Computed values

| Compound | System | Theory | Remark | Activation barrier from the adsorbed state [eV] | Transition state energy with respect to the isolated reactants [eV] | Barrier for the back reaction of the adsorbed products [eV] |
|---|---|---|---|---|---|---|
| α-cristobalite SiO2(101) with 4.9 single silanols per nm² | reaction O-SiMe3* + NH2 → O-SiMe2(CH2)* + NH3 (hydrogen abstraction by a radical; following O-H* + SiMe3(NMe2) → O-SiMe3* + HNMe2; the grafted Si is bonded to one O of the surface), 1.63 nm² cell | HSE06-D3(BJ)//r²SCAN+rVV10 | not checked against measurements; depends on whether the radical takes a hydrogen bond | 0.69 | 0.23 | 0.72 |